crystal, case, theory, remark, result
amorphous indium gallium zinc oxide with an atomic ratio of In:Ga:Zn = 2:3:1, "Ga atom (neighbours O at 1.79, 1.84, 1.88 and 1.89 Å; nearest metal Ga at 2.96 Å; 1.93 Å from the defect) at an O vacancy (charge +2; the missing O was bonded to 1 In and 2 Ga; nearest metals Ga at 1.9 Å, Ga at 2.3 Å, In at 2.5 Å, In at 3.0 Å and Ga at 3.2 Å)", r²SCAN, such values missed their lab check; a learned potential made the glass, nuclear quadrupole coupling constant C_Q of ⁷¹Ga 19.6 MHz; electric-field-gradient (EFG) asymmetry η 0.41
amorphous Ga-Zn oxide (Ga:Zn = 5:1), "Ga atom (with a share of the trapped electrons; neighbours O at 1.85, 1.89 and 2.01 Å; nearest metal Ga at 2.41 Å; 2.44 Å from the defect) at interstitial H (charge -1; as a hydroxyl; nearest metals Ga at 2.4 Å, Ga at 2.5 Å, Ga at 2.6 Å, Ga at 3.1 Å and Ga at 3.2 Å)", HSE06 on r²SCAN geometries, such values missed their lab check; a learned potential made the glass; metals trap two of the electrons; includes a lasting rearrangement of the glass, nuclear quadrupole coupling constant C_Q of ⁷¹Ga -33.6 MHz; electric-field-gradient (EFG) asymmetry η 0.79
amorphous In-Ga oxide (In:Ga = 1:5), "Ga atom (bonded to 5 O; 3.81 Å from the defect) at an O vacancy (charge +2; the missing O was bonded to 3 Ga; nearest metals Ga at 1.8 Å, Ga at 2.3 Å, Ga at 2.4 Å, Ga at 2.5 Å and In at 3.5 Å)", r²SCAN, such values missed their lab check; a learned potential made the glass, nuclear quadrupole coupling constant C_Q of ⁷¹Ga 10.1 MHz; electric-field-gradient (EFG) asymmetry η 0.60
amorphous Ga-Zn-O with Ga:Zn = 2:1, "Ga atom (bonded to 4 O at 1.81 to 1.94 Å), defect-free, melt-quenched sample 3", LAK on r²SCAN geometries, such values missed their lab check; a learned potential made the glass, nuclear quadrupole coupling constant C_Q of ⁷¹Ga 16.0 MHz